Cr2GeSnTe6, two-dimensional (2D) nanosheet
functional: DFT-PBE
remark: doubtful: it includes the strain energy of another functional's geometry
mixing energy relative to isostructural GeCrTe3 and SnCrTe3 sheets: 4.031 meV per atom